DFT results

| compound | symmetry | case | theory | ionization energy [eV] |
|---|---|---|---|---|
| ordered WSe1.5S0.5 | Cm, #8 | sheet, 1 layer | r2SCAN+D3(BJ) | 5.39 |
| GaAlP2 | R3m | (11-20) surface, 3.9 Å film | LAK | 6.19 |
| ordered Cd0.4Zn0.6S0.6Te0.4(11-20) slab | R3m, #160 | 6.3 Å film | DFT-PBE | 5.51 |
| Cd2ZnTe3(110) slab | Cmc2_1, #36 | 8.8 Å film | DFT-PBEsol | 5.40 |
| Na3PS4 | - | (001) film, about 14 Å thick (on the ordered crystal's own axes), with Te for the outermost S | DFT-PBE | 5.53 |
| InCu3O2(0001) slab | R-3m, #166 | 13.0 Å film | DFT-PBEsol | 4.31 |
| MgScGaO4(11-20) slab | R3m, #160 | 8.2 Å film | RPBE | 5.40 |
| WMoTe4 | Pmma | sheet, 1 layer | vdW-DF | 4.83 |